Calculated properties

NO adsorbed on Ru(0001) precovered with 1.3 dmpd per nm² (1.59 nm² cell, dmpd: 2,4-dimethylpentadienyl) was studied in rev-vdW-DF2, where its shortest bond from adsorbate N to surface Ru equals 2.03 Å and its N-O bond length within the adsorbate equals 1.24 Å.